Computed values

We ran r2SCAN+rVV10 on monolayer SnSe2 on Pt(100) (remark: the sheet didn't stay whole) and found that its unrelaxed work of separation is 3.465 J/m², its spacing is 1.862 Å, its work function of the contact is 5.823 eV and its change of vacuum level on adding the sheet is -0.583 eV. When monoclinic LuNbO4(010) on a cubic Rb2SnCl6(100) substrate is calculated with r2SCAN+rVV10 with HSE06 band edges, the valence offset (film less substrate) is -0.70 eV and the conduction offset (film less substrate) is 0.73 eV. We ran r2SCAN+rVV10 with HSE06 band edges on Fm-3m Mg2Si(110) on I-42d CuInSe2(101) and found that its valence offset (film less substrate) is 0.60 eV and its conduction offset (film less substrate) is 0.40 eV. We ran r2SCAN+rVV10 with HSE06 band edges on a cubic TiC(100) contact to trigonal CaCd2P2(0001) (remark: this method failed a lab check: a barrier's change between two metals on one substrate) and found that its electron barrier is 1.44 eV and its hole barrier is 0.17 eV. We ran DFT-r2SCAN on an Ag3Ir gate electrode on amorphous HfO2 (remark: a learned potential made the glass) and found that its work function of the parted electrode is 4.177 eV and its unrelaxed work of separation is 0.621 J/m². When Pt on InAlAs2(001) is calculated with r2SCAN with HSE06 band edges (remark: this method failed a lab check: a barrier's change between two contacts on one III–V crystal; this method failed a lab check: a barrier's change between two nitrides or other such compounds on Si or Ge), the electron barrier is 0.58 eV and the hole barrier is 0.78 eV. We ran r2SCAN+rVV10 on wurtz-kesterite Ag2ZnSiS4(010) deposited on cubic AlP(111)A and found that its work of separation is 1.33 J/m², its shortest distance across is 2.28 Å and its interface dipole is 0.84 eV. When Ni2Si on Si(001), with segregated Te is calculated with DFT-r2SCAN, the interface energy is 1.22 J/m². We ran r2SCAN+rVV10 on hexagonal GdInO3(10-10) deposited on tetragonal MgF2(110) and found that its work of separation is 1.02 J/m², its shortest distance across is 2.04 Å and its interface dipole is -1.77 eV. We ran HSE06 with spin–orbit coupling on an Al0.5Ga0.5As0.3125Sb0.6875/In0.6875Ga0.3125P0.875Sb0.125 heterostructure, (110) orientation, at the in-plane lattice constant of InP and found that its electron barrier from the first layer into the second is -0.609 eV, its hole barrier from the first layer into the second is 0.524 eV, its theoretical first layer's gap is 1.114 eV and its theoretical second layer's gap is 1.029 eV. We ran r2SCAN+rVV10 on P21/c La2SiO5(010) on Fm-3m Pt(111), which rearranged (remark: this method missed its lab check) and found that its electronic permittivity of the film along the normal is 3.66. When I41/a NbO2(100) on Pbam PbZrO3(011) is calculated with r2SCAN+rVV10 with HSE06 band edges, the valence offset (film less substrate) is 2.07 eV and the conduction offset (film less substrate) is 0.06 eV.